Formula, Case, Theory, Mean length of its Hf-O bonds to the surface (before the kick) [Å], Hf-F bond length within the group (before the kick) [Å], Total Bader charge of the group (before the kick) [e], Bader charge of the kicked Hf (before the kick) [e], Mean Bader charge of the O bonded to it (before the kick) [e]
"hydroxylated monoclinic HfO2(001), with 7.6 bridging OH per nm², then modified (added HF: 0.9 per nm²)", "recoil ejection of HfF from the surface, center-of-mass impulse on HfF along the outward normal, with its Hf atom 1.90 Å below the highest atom and 6 Hf-O bonds to the substrate, cell area 1.06 nm², T = 0 K", r2SCAN, 2.17, 1.99, 1.91, 2.67, -1.31